Computed values

An O atom (bonded to 2 Si at 1.60 to 1.62 Å with an angle of 159°; 3.9 Å from the defect's centre; 1.9 Å into the amorphous SiO2 from the interface) at a Si dangling bond (backed by three Si, a centre of the Pb family) (charge -1; 0.6 Å into the Si from the interface) in a stack of SiO2 on Si(111) (model 2) was studied in HSE06 ΔSCF (remark: atoms' shifts narrowly missed their lab check; one small model of the interface), where its O 1s chemical shift from the average binding energy in the bulk-like region of the amorphous SiO2 in the absence of the defect equals -0.96 eV. Within r2SCAN ΔSCF on HSE06 geometries, an O atom (bonded to 3 Al at 1.75 to 1.87 Å; 3.7 Å from the defect's centre; 1.7 Å into the amorphous Al2O3 from the interface) at an O vacancy (charge 0; 3.0 Å into the amorphous Al2O3 from the interface) in a stack of a-ZrO2 on a-Al2O3 (remark: atoms' shifts narrowly missed their lab check; one small model of the interface; includes this model's interface dipole) is found to have an O 1s chemical shift from the average binding energy in the bulk-like region of the amorphous ZrO2 in the absence of the defect of 1.17 eV. Within HSE06 ΔSCF, an O atom (bonded to 1 H at 0.96 Å, 1 Zn at 2.07 Å and 2 Hf at 2.28 to 2.53 Å; bonded to the added H; 0.3 Å into the amorphous In3GaZn2O8 from the interface) at N on O's site with added H (charge +6; 1.2 Å into the amorphous In3GaZn2O8 from the interface) in a stack of a-HfO2 on a-In3GaZn2O8 (remark: atoms' shifts narrowly missed their lab check; one small model of the interface; includes a wider rearrangement of the stack; atoms move off their sites) is found to have an O 1s chemical shift from the average binding energy in the bulk-like region of the amorphous In3GaZn2O8 in the absence of the defect of 2.47 eV. Within HSE06 ΔSCF on r2SCAN geometries, the complex formed by a vacancy on the Hf sublattice and Ti substituting for Hf in hafnon (hafnium silicate) (charge 0, atom: O with 1 O at 1.49 Å and 1 Si at 1.70 Å, 1.9 Å from the defect) (remark: such values missed their lab check) is found to have an O 1s core-level binding energy shift from the defect-free crystal of 2.02 eV. Within r2SCAN ΔSCF on HSE06 geometries, an O atom (bonded to 2 Si at 1.64 to 1.75 Å with an angle of 106°; 3.0 Å from the defect's centre; 2.1 Å into the amorphous SiO2 from the interface) at interstitial H (charge -1; 1.2 Å into the amorphous SiO2 from the interface) in a stack of SiO2/4H-SiC(1-100) interface (remark: atoms' shifts narrowly missed their lab check; one small model of the interface; its carriers may lie in a trap of the stack's own; atoms move off their sites; the H stays a proton, with its electrons on the stack's own atoms) is found to have a defect-induced shift in the O 1s binding energy of the same atom of -1.85 eV. Within r2SCAN ΔSCF, an O atom (neighbours Zn at 2.00 Å (which has 4 O), In at 2.13 Å (5 O), In at 2.19 Å (6 O), In at 2.20 Å (5 O)) in amorphous In-Zn-O with In:Zn = 1:2 (melt-quench model no. 4, without defects) (remark: not checked against measurements; a learned potential made the glass) is found to have an O 1s core-level shift (CLS) from the mean O binding energy in the pristine film of 0.22 eV. An O atom (neighbours Ga at 1.88 Å (which has 4 O), Ga at 1.94 Å (3 O), Ga at 1.94 Å (5 O), Zn at 2.47 Å (5 O); 2.66 Å from the defect) at interstitial H (charge -1; as H on metal; nearest metals Ga at 1.5 Å, Zn at 2.1 Å, Ga at 2.5 Å, Ga at 2.8 Å and Ga at 2.9 Å) in amorphous Ga-Zn-O with Ga:Zn = 5:1 was studied in r2SCAN ΔSCF (remark: not checked against measurements; a learned potential made the glass; usually not the lowest form at this charge; without the cell's charged background, about 0.2 eV higher per unit of positive charge), where its O 1s core-level shift (CLS) from the mean O binding energy in the pristine film equals 0.21 eV. An O atom (neighbours Ga at 1.80 Å (which has 4 O), Zn at 1.98 Å (4 O), In at 2.09 Å (5 O); 2.94 Å from the defect) at interstitial H (charge -1; as H on metal; nearest metals In at 2.0 Å, In at 2.0 Å, Ga at 2.6 Å, Zn at 3.2 Å and In at 3.3 Å) in amorphous oxide with a metal composition of In:Ga:Zn = 2:3:1 was studied in HSE06 ΔSCF on r2SCAN geometries (remark: not checked against measurements; a learned potential made the glass; usually not the lowest form at this charge; without the cell's charged background, about 0.2 eV higher per unit of positive charge), where its O 1s core-level shift (CLS) from the mean O binding energy in the pristine film equals -0.32 eV. An O atom (of a hydroxyl; neighbours In at 2.21 Å (which has 6 O), In at 2.24 Å (5 O), In at 2.37 Å (6 O); H at 0.992 Å; 0.99 Å from the defect) at interstitial H (charge +1; as a hydroxyl; nearest metals Ga at 2.5 Å, In at 2.6 Å, In at 2.6 Å, In at 2.9 Å and In at 3.1 Å) in amorphous oxide with a metal composition of In:Ga:Zn = 5:1:3 was studied in LAK ΔSCF on r2SCAN geometries (remark: a learned potential made the glass; without the cell's charged background, about 0.2 eV higher per unit of positive charge), where its O 1s core-level shift (CLS) from the mean O binding energy in the pristine film equals 1.55 eV. Within HSE06 ΔSCF on r2SCAN+rVV10 geometries, an O atom (in C2H6GaO3; bonded to O and Ga, and to Ga of the surface) of the adsorbed product of the step O-GaMe2* + O3 → O-GaMe(OOOMe)* (earlier: GaMe3 binds at O-H and loses Me as CH4) on hydroxylated β-Ga2O3(010), with 5.8 terminal OH and 5.8 bridging OH per nm² (coverage 0.73 per nm²) (remark: not checked against measurements; the product may have lower forms) is found to have an O 1s core-level shift with respect to O bound to another O in gaseous O3 of -4.17 eV. Within r2SCAN ΔSCF, an O atom (neighbours Ga at 1.86 Å (which has 5 O), Ga at 1.90 Å (4 O), Zn at 2.04 Å (4 O), Zn at 2.17 Å (4 O)) in amorphous Ga-Zn-O with Ga:Zn = 1:5 (melt-quench model no. 6, without defects) (remark: not checked against measurements; a learned potential made the glass) is found to have an O 1s core-level shift (CLS) from the mean O binding energy in the pristine film of 0.91 eV. Within HSE06 ΔSCF on r2SCAN+rVV10 geometries, an O atom (in C8H10O2Ru; bonded to C, and to Hf of the surface) of the adsorbed product of the step Ru(dmbd)(CO)3 → Ru(dmbd)(CO)2* + CO (dmbd = 2,3-dimethylbutadiene) on hydroxylated monoclinic HfO2(-111), with 2.3 terminal OH and 2.3 bridging OH per nm² (coverage 0.76 per nm²) (remark: not checked against measurements; the product may have lower forms) is found to have a core-level O 1s binding-energy shift (relative to O bonded to C in gaseous Ru(dmbd)(CO)3) of -1.22 eV. An O atom (neighbours In at 2.06 Å (which has 6 O), In at 2.09 Å (6 O), In at 2.16 Å (6 O); 3.84 Å from the defect) at an O vacancy holding one H (charge -1; as H on metal; the missing O was bonded to 1 In and 3 Zn; nearest metals In at 1.6 Å, Zn at 2.0 Å, Zn at 2.0 Å, Zn at 2.2 Å and Zn at 3.1 Å) in amorphous oxide with a metal composition of In:Ga:Zn = 2:1:3 was studied in HSE06 ΔSCF on r2SCAN geometries (remark: not checked against measurements; a learned potential made the glass; it may ionize in a larger cell; metals trap two of the electrons, and in HSE06 such forms are almost never as stable as charge +1; without the cell's charged background, about 0.2 eV higher per unit of positive charge), where its O 1s core-level shift (CLS) from the mean O binding energy in the pristine film equals -0.97 eV. The complex formed by Zr substituting for Sc and F substituting for O in cubic scandium oxide (space group Ia-3) (charge -2, on the Sc site with 6 O at 2.08 to 2.16 Å, atom: O with 3 Sc at 2.05 to 2.21 Å and 1 Zr at 2.06 Å, 2.1 Å from the defect) was studied in PBEsol ΔSCF on r2SCAN geometries (remark: such values missed their lab check), where its O 1s core-level binding energy shift from the defect-free crystal equals -0.23 eV. Within HSE06 ΔSCF, an O atom (bonded to 1 Si at 1.60 Å and 1 Hf at 1.93 Å with an angle of 130°; 2.8 Å from the defect's centre; 2.4 Å into the amorphous SiO2 from the SiO2/HfO2 interface nearest the channel's lower face) at interstitial H (charge -1; 2.0 Å into the amorphous SiO2 from the Si0.75Ge0.25/SiO2 interface at the channel's lower face) in a stack of HfO2/SiO2/Si0.75Ge0.25(001) (channel strained to Si) (remark: atoms' shifts narrowly missed their lab check; one small model of the interface; the alloy is an ordered stand-in; atoms move off their sites) is found to have an O 1s core-level shift (CLS) referenced to the mean binding energy within the a-SiO2 on the channel's upper side in the absence of the defect of -1.87 eV. Within HSE06 ΔSCF on r2SCAN geometries, an O atom (neighbours Ga at 1.90 Å (which has 5 O), In at 2.10 Å (4 O), In at 2.25 Å (6 O); 2.46 Å from the defect) at an O vacancy with one H 4.1 Å away (charge -1; as H on metal; the missing O was bonded to 1 In and 2 Ga; the metals nearest to the vacant site are In at 1.6 Å, In at 1.6 Å, In at 2.9 Å, In at 3.2 Å and Ga at 3.5 Å) in amorphous In-Ga-O with In:Ga = 2:1 (remark: not checked against measurements; a learned potential made the glass; metals trap two of the electrons, and in HSE06 such forms are almost never as stable as charge +1; without the cell's charged background, about 0.2 eV higher per unit of positive charge) is found to have an O 1s core-level shift (CLS) from the mean O binding energy in the pristine film of -1.15 eV. An O atom (bonded to S, and to W of the surface) of intact adsorbed MeSO3H on adsorbate-free W(110) (adsorbed at a surface density of 0.88 × 10¹⁴ per cm²) was studied in PBEsol ΔSCF on r2SCAN+rVV10 geometries (remark: not checked against measurements; at best metastable, as a reacted form is lower), where its core-level O 1s binding-energy shift (relative to O bonded to S in gaseous MeSO3H, 1.43 Å from its heavy neighbour, after adding the adsorbate-free surface's work function) equals -0.97 eV. An O atom (bonded to 3 Hf at 1.99 to 2.04 Å; 2.5 Å from the defect's centre; 4.7 Å into the amorphous HfO2 from the electrode's outer plane) at an O vacancy (3.8 Å into the amorphous HfO2 from the electrode's outer plane) in a stack of amorphous HfO2 between Ti3AlC(001) electrodes was studied in LAK ΔSCF on r2SCAN geometries (remark: atoms' shifts narrowly missed their lab check; one small model of the interface; the stack's own moments are left out; the shift's zero is unsure by a few tenths of an eV), where its O 1s XPS peak shift toward higher binding energy relative to the mean line of defect-free a-HfO2 at 3–5.5 Å from the metal equals -0.26 eV. An O atom (neighbours Ga at 1.84 Å (which has 4 O), Ga at 1.84 Å (4 O), In at 2.26 Å (6 O)) in amorphous In-Ga-O with In:Ga = 1:5 (melt-quench model no. 3, without defects) was studied in LAK ΔSCF on r2SCAN geometries (remark: not checked against measurements; a learned potential made the glass), where its O 1s core-level shift (CLS) from the mean O binding energy in the pristine film equals -0.07 eV. Within r2SCAN ΔSCF on HSE06 geometries, an O atom (bonded to 3 Hf at 2.01 to 2.11 Å; 2.5 Å from the defect's centre; 4.5 Å into the amorphous HfO2 from the SiO2/HfO2 interface nearest the channel's upper face) at an O vacancy (charge 0; 3.5 Å into the amorphous HfO2 from the SiO2/HfO2 interface nearest the channel's upper face) in a stack of HfO2/SiO2 gate stack on Si(001) (remark: atoms' shifts narrowly missed their lab check; one small model of the interface) is found to have a defect-induced shift in the O 1s binding energy of the same atom of 0.06 eV. Within r2SCAN ΔSCF on r2SCAN+rVV10 geometries, an O atom (in C5H7NiO2; bonded to C and Ni; one of 2 alike) of the adsorbed product of the step O-H* + Ni(acac)2 → O-Ni(acac)* + Hacac on α-cristobalite SiO2(101) with 4.9 single silanols per nm² (coverage 0.61 per nm²) (remark: not checked against measurements; the product may have lower forms) is found to have a core-level O 1s binding-energy shift (relative to O bonded to C and Ni in gaseous Ni(acac)2) of 0.47 eV, an initial-state part of the O 1s shift (relative to O bonded to C and Ni in gaseous Ni(acac)2) of 0.77 eV and a final-state (screening) part of the O 1s shift (relative to O bonded to C and Ni in gaseous Ni(acac)2) of -0.30 eV. An O atom (bonded to 2 Hf at 2.06 to 2.13 Å and 1 La at 2.24 Å; bonded to the added La; 2.8 Å into the amorphous HfO2 from the interface) at an O vacancy with 2 La in place of 2 Hf beside it (charge 0; 1.6 Å into the amorphous HfO2 from the interface) in a stack of a-HfO2 on a-In2O3 was studied in HSE06 ΔSCF (remark: atoms' shifts narrowly missed their lab check; one small model of the interface; includes a wider rearrangement of the stack; includes this model's interface dipole), where its O 1s chemical shift from the average binding energy in the bulk-like region of the amorphous In2O3 in the absence of the defect equals -0.58 eV. Within PBEsol ΔSCF on HSE06 geometries, an O atom (bonded to 3 Si at 1.74 to 1.96 Å; 4.2 Å from the defect's centre; 1.8 Å into the amorphous SiO2 from the interface) at an O vacancy (charge +2; 5.1 Å into the amorphous SiO2 from the interface) in a stack of SiO2 on Si3N4 (remark: atoms' shifts narrowly missed their lab check; one small model of the interface; a final state kept from drawing electrons into an empty level) is found to have an O 1s chemical shift from the average binding energy in the bulk-like region of the amorphous SiO2 in the absence of the defect of 2.61 eV, an O 1s ΔBE (initial-state part, ref. mean BE inside a-SiO2 without the defect) of 3.22 eV and an O 1s CLS, screening part (ref. mean line inside defect-free a-SiO2) of -0.61 eV. An O atom (in C5HF6O2; bonded to C) of reacted hexafluoroacetylacetone (enol) (split into C5HF6O2 (on Zn) and H (on O)) on hydroxylated wurtzite ZnO(10-10) (OH_t 3.0 nm⁻², OH_br 3.0 nm⁻², H2O 3.0 nm⁻²) (adsorbed at a surface density of 0.75 × 10¹⁴ per cm²) was studied in HSE06 ΔSCF on r2SCAN+rVV10 geometries (remark: not checked against measurements; other products may be lower), where its core-level O 1s binding-energy shift relative to O bonded to C in gaseous Hhfac equals -2.31 eV. An O atom (neighbours Ga at 1.86 Å (which has 4 O), In at 2.24 Å (5 O), In at 2.26 Å (7 O), In at 2.32 Å (5 O)) in amorphous oxide with a metal composition of In:Ga:Zn = 3:2:1 (melt-quench model no. 6, without defects) was studied in HSE06 ΔSCF on r2SCAN geometries (remark: not checked against measurements; a learned potential made the glass), where its O 1s core-level shift (CLS) from the mean O binding energy in the pristine film equals -0.01 eV. Within PBEsol ΔSCF on r2SCAN geometries, an O atom (bonded to 1 Ti at 1.85 Å and 2 Al at 1.98 to 2.00 Å; bonded to the added Ti; 3.9 Å into the amorphous Al2O3 from the electrode's outer plane) at Ti on Al's site (2.2 Å into the amorphous Al2O3 from the electrode's outer plane) in a stack of TiN(001)–amorphous Al2O3–TiN(001) junction with O added at an areal density of 5.2 nm⁻² (remark: atoms' shifts narrowly missed their lab check; one small model of the interface; the stack has a lower, rebuilt form; the shift's zero is unsure by a few tenths of an eV) is found to have an O 1s XPS peak shift toward higher binding energy relative to the mean line of defect-free a-Al2O3 at 3–5.5 Å from the metal of -0.51 eV, an initial-state binding-energy shift ΔE_init of O 1s w.r.t. the site average in pristine a-Al2O3 at a distance of 3 to 5.5 Å from the metal of 0.64 eV and a final-state term of ΔEB(O 1s) relative to the mean EB at 3–5.5 Å from the metal in defect-free amorphous Al2O3 of -1.15 eV. Within r2SCAN ΔSCF, an O atom (of a hydroxyl; neighbours Ga at 1.99 Å (which has 6 O), In at 2.21 Å (5 O), In at 2.51 Å (6 O); H at 0.982 Å; 0.98 Å from the defect) at interstitial H (charge +1; as a hydroxyl; nearest metals Ga at 2.4 Å, In at 2.6 Å, In at 2.7 Å, Zn at 2.8 Å and In at 3.0 Å) in amorphous In-Ga-Zn oxide (In:Ga:Zn = 3:1:1) (remark: a learned potential made the glass; without the cell's charged background, about 0.2 eV higher per unit of positive charge) is found to have an O 1s core-level shift (CLS) from the mean O binding energy in the pristine film of 1.66 eV. An O atom (neighbours Ga at 1.82 Å (which has 5 O), Zn at 1.94 Å (4 O), In at 2.10 Å (6 O)) in amorphous oxide with a metal composition of In:Ga:Zn = 5:1:6 (melt-quench model no. 6, without defects) was studied in HSE06 ΔSCF on r2SCAN geometries (remark: not checked against measurements; a learned potential made the glass), where its O 1s core-level shift (CLS) from the mean O binding energy in the pristine film equals -0.01 eV. Within HSE06 ΔSCF, an O atom (bonded to 3 Hf at 2.03 to 2.07 Å; 2.4 Å from the defect's centre; 1.9 Å into the amorphous HfO2 from the interface) at an O vacancy (charge 0; 1.8 Å into the amorphous HfO2 from the interface) in a stack of amorphous HfO2 on amorphous InGaZnO4 (remark: atoms' shifts narrowly missed their lab check; one small model of the interface; this charge may be bound only by the small cell) is found to have a defect-induced shift in the O 1s binding energy of the same atom of 0.09 eV. An O atom (neighbours Zn at 1.89 Å (which has 3 O), Zn at 1.94 Å (4 O), Zn at 1.98 Å (4 O), Zn at 2.00 Å (4 O); 3.04 Å from the defect) at an O vacancy (charge +2; the missing O was bonded to 1 In and 3 Zn; nearest metals Zn at 2.4 Å, Zn at 2.5 Å, Zn at 2.7 Å, Zn at 3.1 Å and In at 3.1 Å) in amorphous In-Zn-O with In:Zn = 1:5 was studied in LAK ΔSCF on r2SCAN geometries (remark: not checked against measurements; a learned potential made the glass; includes a lasting rearrangement of the glass; without the cell's charged background, about 0.2 eV higher per unit of positive charge), where its O 1s core-level shift (CLS) from the mean O binding energy in the pristine film equals 0.48 eV. The complex formed by F substituting for O and Al substituting for Ge in quartz-type germanium dioxide (charge 0, atom: O with 1 Al at 1.70 Å and 1 Ge at 1.72 Å, 1.7 Å from the defect) was studied in HSE06 ΔSCF on r2SCAN geometries (remark: such values missed their lab check), where its O 1s core-level binding energy shift from the defect-free crystal equals -0.80 eV. The complex formed by interstitial H and F substituting for O in zircon (ZrSiO4) (charge 0, atom: O with 1 Si at 1.65 Å and 2 Zr at 2.11 to 2.17 Å, 2.2 Å from the defect) was studied in HSE06 ΔSCF on r2SCAN geometries (remark: such values missed their lab check), where its O 1s core-level binding energy shift from the defect-free crystal equals -0.48 eV.